DFT results

DD-PBE0 on HSE06 geometries gives Ge on Al's site next to Y on Al's site in wurtzite AlN (P63mc) (charge 0, spin 1/2, about C1 symmetry, nucleus: N with 3 Al at 1.87 to 1.91 Å and 1 Ge at 1.96 Å, 1.96 Å from the atom with the most spin) (remark: this charge is never the stable one) a ¹⁴N Fermi contact hyperfine constant of 55.1 MHz, an axial part b of the ¹⁴N hyperfine interaction (A∥ = a_iso + 2b) of 4.54 MHz, a ¹⁴N NQCC of 1.63 MHz and a net spin within the atom's Voronoi cell of 0.109 electrons. r²SCAN on HSE06 geometries predicts that the point defect Ti_{B} in BN (F-43m) (charge -1, spin 1, about Td symmetry, nucleus: N with 3 B at 1.49 Å and 1 Ti at 1.89 Å, 1.89 Å from the atom with the most spin, mean of 4 alike) (remark: in a test radical the isotropic part was over 25% off the all-electron value) has a ¹⁴N Fermi contact hyperfine constant of -1.93 MHz and an axial part b of the ¹⁴N hyperfine interaction (A∥ = a_iso + 2b) of -0.02 MHz.